- ZrNb2C2 (zirconium niobium carbide) (space group Immm, #71): hybrid DFT (HSE06) calculated electronic band gap 0.00 eV
- Pb4Sn2Se5Te (space group P3m1, #156): hybrid DFT (HSE06) calculated electronic band gap 0.45 eV